MS2 gives RbLiCdTe2 (I-4m2) a mean electron mass of 0.19 m_e.
DFT (LDA) gives SbBO3 (P-1) a mean electron mass of 1.42 m_e.
DFT-HSE06 predicts that Mg2CdHgSe4 (Cm) has a mean electron mass of 0.15 m_e.
DFT (LDA) predicts that CsNaPo (P4/nmm) has a mean electron mass of 0.16 m_e.
rev-vdW-DF2 predicts that GaAl2Se3 (C2/m) has a mean electron mass of 0.26 m_e.
HSE06+D3(BJ) predicts that W3Mo2S5Se5 (Cm) (remark: doubtful) has a mean electron mass of 0.59 m_e.
DFT-PBEsol predicts that Cs2SnCl3Br (I4mm) has a mean electron mass of 0.24 m_e.
DFT-PBEsol gives Ca2AlBiO6 (P21/c) a mean electron mass of 0.70 m_e.
DFT-r2SCAN predicts that zinc cyanamide (I-42d) has a mean electron mass of 0.76 m_e.
DFT-PBEsol gives CsHSe (P21/m) a mean electron mass of 0.34 m_e.
DFT-PBEsol predicts that SrPbHf2O6 (Cm) has a mean electron mass of 0.63 m_e.
DFT-PBEsol gives TlInTiF6 (Cm) (remark: doubtful) a mean electron mass of 4.22 m_e.
HSE12 predicts that BaVRuO6 (P312) (remark: not the ground state; doubtful) has a mean electron mass of 1.36 m_e.
r²SCAN+D3(BJ) gives Ti2PdS6 (P-1) (remark: doubtful) a mean electron mass of 0.39 m_e.
DFT (LDA) gives Cs2ZnSnSe4 (I-42m) a mean electron mass of 0.45 m_e.
rVV10 gives Ca6SO2Cl6 (P-31m) a mean electron mass of 0.83 m_e.
r²SCAN+D3(BJ) predicts that Cd3Hg2S4Se (I-4m2) has a mean electron mass of 0.07 m_e.
SOGGA gives ordered Sr0.25Ca0.75Se (Imma) a mean electron mass of 0.36 m_e.
DFT-r2SCAN predicts that BeZnGe2As4 (I-4) has a mean electron mass of 0.21 m_e.
DFT-HSE06 gives Sn2Si5C (I-4) a mean electron mass of 0.24 m_e.
BEEF-vdW gives Li3ClI2 (Imm2) a mean electron mass of 0.42 m_e.
r²SCAN+rVV10 gives SrBi2O6 (P-31m) a mean electron mass of 0.40 m_e.
DFT-HSE06 gives AlIn5Sb6 (P31m) a mean electron mass of 0.04 m_e.
r²SCAN+rVV10 gives TiRe2S3Se3 (Cm) (remark: doubtful: the gap is so narrow that the bands may be inverted) a mean electron mass of 0.78 m_e.